Task: estimate the GFN1-xTB (tight binding) result for ordered GaP0.8As0.2 (R3m).
Answer: mean atomic volume 22.8 A^3/atom